[r2SCAN] Pd8AlSi3 (#221): K_0 = 168 GPa
[r2SCAN] Sc4AlN3 (Cmcm), (001) surface: surface formation energy = 1.3 J/m²
[rev-vdW-DF2] Mo3Te3S (R-3): cell volume per atom = 24 Å³/atom
[r2SCAN] Ti12Co14Al33 (R-3m), interstitial H: binding energy E_b of one inserted H atom = 1.13 eV, relaxation volume Ω_rel of an interstitial hydrogen atom = -0.4 Å^3, change in total magnetic moment of the cell on adding one H atom = -3.4 μB
[r2SCAN] Nb4Fe5Ni2Si (2 0 1) (#12): surface formation energy = 2.7 J/m²
[r²SCAN+U] Li4Ni(PO4)2 (#14) (remark: the magnetic order is undecided): magnetic moment = 0.0 μB per atom
[r²SCAN+rVV10] HgAsO3I (#2): energy relative to competing phases = 22 meV/atom
[r2SCAN] NaAuCl4 (#36): magnetic moment = 0.0 μB per atom
[the RPA on formation and cohesion (on r²SCAN's orbitals)] Pt2In3 (#164) (remark: from fcc In): formation energy in the random phase approximation = -0.57 eV/atom
[r²SCAN+rVV10] Tl4Ta3WO12 (#166): D_calc = 9.67 g/cm3, energy relative to competing phases = -7 meV/atom, cohesive energy per atom = 6.19 eV/atom, N(E_F) = 0.08 per eV per atom
[HSE06] CsC4 (Pmma): calculated VBM–CBM gap = 0.0 eV
[r2SCAN] CaLaCu4 (#44): K_0 = 64 GPa